Computed values

* gaseous Al(OH2), name: aquaaluminium: CCSD(T)//ωB97X-D3(BJ) (remark: not checked against measurements) anion vertical detachment energy (the anion is rearranged) 1.37 eV
* gaseous RhH2F, name: fluorodihydridorhodium: B2GP-PLYP-D3(BJ)//ωB97X-D3(BJ) (remark: not checked against measurements) anion vertical detachment energy 2.91 eV